Computed values

- Si, (S_Si–In_Si) defect complex, charge 0, spin 1/2, about C3v symmetry, nucleus: Si with 4 Si at 2.35 to 2.37 Å, 3.76 Å from the atom with the most spin, mean of 6 alike: PBEsol on HSE06 geometries (remark: probably depends on the cell's size) Voronoi atomic spin population ρ 0.014 electrons
- the reaction CH3NH* → CH3N* + H* on Al/Ru-terminated RuAl(110): optB88-vdW//rev-vdW-DF2 (remark: the same calculation in rev-vdW-DF2 missed its lab check) activation energy from the adsorbed reactant 0.64 eV
- β-Si3N4(0001) (NH2: 6.0 nm⁻², NH: 6.0 nm⁻²), band of the Si-N stretch of NH2 bonded to Si (3 modes per cell) at the reacting site before the step N-H* + Mo(NtBu)2(NMe2)2 → N-Mo(NtBu)2(NMe2)* + HNMe2, 1.5 nm² per periodic cell: r2SCAN+rVV10 (remark: not checked against measurements) IR intensity per cell with the field normal to the surface 71 km/mol
- amorphous indium gallium oxide with an atomic In:Ga ratio of 1:5, O atom (bonded to 2 In and 2 Ga; 3.56 Å from the defect) at interstitial H (charge +1; as a hydroxyl; nearest metals Ga at 2.3 Å, Ga at 2.5 Å, Ga at 2.7 Å, In at 2.9 Å and In at 3.1 Å): r2SCAN meta-GGA (remark: such values missed their lab check; a learned potential made the glass) oxygen-17 quadrupolar coupling C_Q 2.64 MHz, quadrupole asymmetry parameter η 0.78
- AlN, (Zr_Al–Ca_Al) defect complex, charge +1, spin 1/2, about C1 symmetry, nucleus: Al with 4 N at 1.85 to 1.90 Å, 1.9 Å from the atom with the most spin, the lower in isotropic coupling's size of 2 such: DD-PBE0 on HSE06 geometries (remark: the isotropic part lacks core polarization) ²⁷Al isotropic hyperfine coupling constant -27.1 MHz, axial part b of the aluminum-27 hyperfine interaction (A∥ = A_iso + 2b) 0.78 MHz
- In-Ga-Zn oxide (amorphous, 2:1:3 metal atomic ratio), Zn atom (bonded to 4 O; 3.22 Å from the defect) at an O vacancy holding one H (charge -1; as H on metal; the missing O was bonded to 1 In, 1 Ga and 1 Zn; nearest metals Zn at 1.7 Å, Ga at 1.7 Å, In at 2.3 Å, In at 2.8 Å and Zn at 3.2 Å): r2SCAN meta-GGA (remark: such values missed their lab check; a learned potential made the glass; it may ionize in a larger cell; metals trap two of the electrons, and in HSE06 such forms are almost never as stable as charge +1) C_Q(⁶⁷Zn) -10.0 MHz, quadrupole asymmetry parameter η 0.49
- 4H-SiC (space group P63mc), Al on Si's site next to Al on Si's site, in its lowest form at each charge: HSE06 hybrid DFT (remark: not checked against measurements) variation in defect formation energy with Fermi level at the top of the valence band, charge state -1, isotropic volume change of -1.5% 161 meV, variation in defect formation energy with Fermi level at the top of the valence band, charge state -1, isotropic volume change of +1.5% -159 meV, strain-induced shift in formation energy under -2% in-plane biaxial strain on (001), q = -1, E_F = E_VBM 208 meV, strain-induced shift in formation energy under +2% in-plane biaxial strain on (001), q = -1, E_F = E_VBM -410 meV, change in defect formation energy at -1% strain under uniaxial stress along [100] for charge state -1, most favorable orientation, Fermi level at the VBM -81 meV, change in defect formation energy at +1% strain under uniaxial stress along [100] for charge state -1, most favorable orientation, Fermi level at the VBM -135 meV
- gas-phase silylation NbH3Cp2 + SiH4 → NbH2(SiH3)Cp2 + H2: ωB97X-D3(BJ) reaction entropy change ΔS at 298 K and a pressure of 1 bar -32.8 J/(mol K), reaction zero-point energy change ΔE_ZPE -6.3 kJ mol⁻¹
- gas-phase dissociative ionization Pt(OH)(hfac) + e⁻ → Pt(OH) + hfac⁺ (rearranged) + 2 e⁻, hfac: hexafluoroacetylacetonato: PBE0-D3(BJ)//ωB97X-D3(BJ) (remark: not checked against measurements) thermodynamic threshold (T = 0 K) 13.64 eV
- monoclinic HfO2, (Ta_Hf–S_O) defect complex, charge 0, spin 1/2, on the O site with 3 Hf at a mean 2.08 Å, about C1 symmetry, nucleus: O with 2 Hf at 2.06 to 2.08 Å and 1 Ta at 2.10 Å, 2.1 Å from the atom with the most spin: DD-PBE0 on HSE06 geometries a_iso(¹⁷O) 2.44 MHz, ¹⁷O dipolar hyperfine coupling T (A∥ = a_iso + 2T) -4.31 MHz, Voronoi atomic spin population ρ 0.046 electrons
- amorphous gallium zinc oxide with an atomic Ga:Zn ratio of 1:2, Zn atom (bonded to 4 O; 3.99 Å from the defect) at interstitial H (charge -1; as H on metal; nearest metals Zn at 1.6 Å, Zn at 1.8 Å, Ga at 3.2 Å, Ga at 3.4 Å and Zn at 3.5 Å): HSE06 on r2SCAN geometries (remark: such values missed their lab check; a learned potential made the glass; usually not the lowest form at this charge; includes a lasting rearrangement of the glass) C_Q(⁶⁷Zn) 27.8 MHz
- ordered Hf0.5Zr0.5O2 (space group Pc, no. 7), (W_Hf–Ga_Hf) defect complex, polar orthorhombic, layer-by-layer Hf/Zr ordering on (001), defect charge +1: r2SCAN meta-GGA (remark: such values missed their lab check) initial-state ΔE_B(O 1s) w.r.t. perfect crystal (one atom at r = 2.9 Å from defect center, 2nd highest value of 3 site types at this r) 0.73 eV, initial-state O 1s BE shift vs. pristine bulk (one atom at 2.9 Å from the defect center, highest-valued of 3 distinct environments there) 0.86 eV, oxygen 1s initial-state core-level shift (CLS) in binding energy with respect to the pristine crystal, for the one atom with the lower value among 2 inequivalent types 3.3 Å from the center of the defect 0.09 eV, initial-state O 1s core-level binding energy shift relative to the pristine crystal for an atom 3.3 Å from the defect center (higher value of 2 inequivalent site types at that distance) 0.25 eV, O 1s XPS binding energy shift from the pristine host (initial-state approximation, one atom 3.4 Å away from the defect center) 0.17 eV, O 1s XPS binding energy shift from the pristine host (initial-state approximation, one atom 3.6 Å away from the defect center) 1.46 eV
- Cu (space group Fm-3m, no. 225), cleavage along a (100) plane doped with Hf at Cu sites, 3.92 Hf atoms/nm² (1 per 4 primitive surface cells), charge-neutral supercell, cleaved between atomic layers 1.79 Å apart: RPBE on rescaled r2SCAN geometries (remark: the same calculation in r2SCAN missed its lab check) relaxed ΔW_sep per Hf atom (bulk-to-surface E_seg, negative if embrittling) 0.25 eV, relative change in relaxed work of separation with respect to the pure crystal 5.9 %
- beta-Ga2O3 (space group C2/m), Be on Ga's site next to a vacancy of O, charge 0, spin 1/2, on the Ga site with 4 O at a mean 1.84 Å and the O site with 3 Ga at a mean 1.91 Å, about Cs symmetry, nucleus: Ga with 5 O at 1.93 to 2.07 Å, with the most spin, mean of 2 alike: HSE06 hybrid DFT (remark: this charge is never the stable one) e²qQ/h for ⁶⁹Ga 23.9 MHz, η 0.16, Voronoi atomic spin population ρ 0.240 electrons, s contribution to the site's PAW-sphere spin magnetisation 0.061 electrons, local p-channel spin population (PAW-sphere projection) 0.046 electrons, d-orbital spin population in the atom's PAW sphere 0.011 electrons
- amorphous SrTiO3 network, reaction Ti-O + HF → Ti-F + H-O of one molecule with one Ti-O bond, at one 1.8 Å bond picked as typical, with the attacked Ti bonded to 4 O, and the leaving O to 1 Ti and 4 Sr at angles of 83°, 86°, 106° and 120° to the bond, in the product: r2SCAN+rVV10 (remark: a learned potential made the glass; other bonds change too; the molecule falls apart with no barrier; the attacked bond doesn't fully break) Bader atomic charge Q of the attacked titanium centre 2.24 e, QTAIM charge of the leaving O atom -1.35 e, q_Bader(F of the molecule) -0.81 e, QTAIM charge of the transferred H atom 0.60 e
- InAlP2 (space group P-4m2), Sb on Al's site: DD-RSH-CAM shortest Sb–P separation, defect charge -1 2.58 Å, antimony displacement from the lattice site in the -1 charge state 0.66 Å
- dissociation of adsorbed CH3OH into adsorbed CH2OH and H on CH2CHCH2-precovered Ru(0001) (2.9 CH2CHCH2 per nm²), slab cell with a surface area of 1.02 nm²: optB88-vdW//rev-vdW-DF2 (remark: the same calculation in rev-vdW-DF2 missed its lab check on clean surfaces' barriers) activation energy from the adsorbed reactant 0.95 eV, E_a of the reverse step, with the products adsorbed apart as the reference 0.99 eV
- amorphous In-Ga-Zn oxide (In:Ga:Zn = 3:1:1), In atom (bonded to 5 O; to 6 O without the defect; 2.17 Å from the defect) at an O vacancy (charge +2; the missing O was bonded to 2 In and 2 Zn; nearest metals In at 2.0 Å, In at 2.2 Å, Zn at 2.6 Å, Zn at 2.9 Å and Zn at 3.1 Å): LAK on r2SCAN geometries (remark: such values missed their lab check, which had only other elements; a learned potential made the glass; includes a lasting rearrangement of the glass) C_Q(¹¹⁵In) 104 MHz
- the reaction IrF6* → IrF5* + F* on Ir(111) precovered with 21.3 B per nm², 1.03 nm² cell: r2SCAN+rVV10//rev-vdW-DF2 (remark: the same calculation in rev-vdW-DF2 missed its lab check on clean surfaces' barriers; the surface itself rearranges; the search may have missed a lower arrangement of the layer) transition-state energy referenced to the vapor-phase reactant -5.21 eV
- AlSc (space group Pm-3m, no. 221), cadmium diffusing by the vacancy mechanism, substituting for Sc, as a complex with a vacant Sc site: r2SCAN meta-GGA net atomic charge of Cd from Bader analysis, lowest-energy state -0.50 e, μ(Cd) in the lowest-energy state 0 Bohr magnetons, defect-induced volume change upon relaxation, lowest-energy state -10.6 Å³, d_min(Cd-Al) in the lowest-energy configuration 2.94 Å, d_min(Cd-Sc) in the lowest-energy configuration 3.20 Å
- amorphous indium zinc oxide with an atomic In:Zn ratio of 2:1, O atom (bonded to 3 In; 3.97 Å from the defect) at an O vacancy holding one H (charge +1; as H on metal; the missing O was bonded to 3 In; nearest metals In at 1.7 Å, In at 2.0 Å, In at 3.3 Å, Zn at 3.5 Å and In at 3.6 Å): HSE06 on r2SCAN geometries (remark: such values missed their lab check; a learned potential made the glass; includes a lasting rearrangement of the glass) oxygen-17 quadrupolar coupling C_Q 5.38 MHz
- NbSi2 (space group P6222, no. 180), C40-type structure, fully relaxed shear deformation in the (11-20)[0001] system: RPBE (remark: past the first instability in r2SCAN) true shear stress τ at γ = 21% 21.0 GPa, true shear stress τ at γ = 21.4% 20.9 GPa, true shear stress τ at γ = 21.9% 20.1 GPa, true shear stress τ at γ = 22.8% 9.46 GPa, true shear stress τ at γ = 24.5% 7.36 GPa
- otherwise clean InSb(110), reaction C2H5* + H* → C2H6(g) (recombinative desorption) at two bonded surface atoms (In-C2H5 and Sb-H), 1.80 nm² cell: transition-state theory on rev-vdW-DF2//r2SCAN+rVV10 (remark: r2SCAN+rVV10 missed its lab check on barriers) log10(k/s⁻¹) at 300 °C 3.1, log10(k/s⁻¹) at 400 °C 4.6, log10(k/s⁻¹) at 500 °C 5.7
- individual Ag adatom on the (110) face of silver: transition-state theory on RPBE with r2SCAN+rVV10's prefactor (remark: the same calculation in r2SCAN+rVV10 missed its lab check on barriers) Γ_hop per path in the easiest direction at 25 °C 1.8e+08 s⁻¹, Γ_hop per path in the easiest direction at 100 °C 1.1e+09 s⁻¹, Γ_hop per path in the easiest direction at 250 °C 9e+09 s⁻¹, Γ_hop per path in the easiest direction at 400 °C 2.9e+10 s⁻¹